Calculated properties

Formula, Case, Theory, Remark, Activation barrier relative to the adsorbed state [eV], ETS relative to separated reactants [eV], Reverse activation energy from the adsorbed products [eV], "max(Ej − Ei) over all states i and later states j of the reaction path, including the desorbed state [eV]"
hydroxylated α-cristobalite SiO₂(101) with 4.9 single silanols per nm², "reaction O-Fe(C5H5)* + NH3 → O-Fe(NH2)* + CpH (co-reactant's ligand exchange; following O-H* + FeCp2 → O-Fe(C5H5)* + CpH; the grafted Fe is bonded to one O and one OH of the surface), surface cell area 1.63 nm²", ωB97M-V//r2SCAN+rVV10, r2SCAN+rVV10 missed its lab check on barriers; a lower path may exist, 1.76, 0.78, 0.81, 1.76